compound	space group	theory	calculated onset–gap separation (E$_{onset}$ − E$_{gap}$) [eV]	optical absorption edge at 10 μm⁻¹ (direct transitions only) [eV]	linear absorption coefficient (direct transitions, 589 nm) [per μm]	ideal solar cell efficiency η (thickness L = 0.5 μm, direct absorption) [%]
MnAg$_{4}$Y$_{3}$S$_{8}$	C2/m, #12	r²SCAN shifted to the HSE06 gap	0.37	1.32	11	13.2